zincblende magnesium selenide | DFT-r2SCAN | highest zone-centre vibration of the computed cell 274.3 cm⁻¹
Mg$_2$Zn$_2$SO$_3$ in Cm, no. 8 | DFT-PBEsol | highest zone-centre vibration of the computed cell 552.6 cm⁻¹ | energy of mixing from MgZnS2 and MgZnO2 in the Cm structure 35.25 meV/atom